Calculated properties

When KAsH4 in C2 is calculated with DFT (PBEsol), the mean bond length between the K site and its 6 nearest neighbours is 2.743 angstrom.
We ran DFT (PBEsol) on KTlIn2Cl4 in P2/m, No. 10 and found that its mean bond length between the K site and its 6 nearest neighbours is 3.118 angstrom.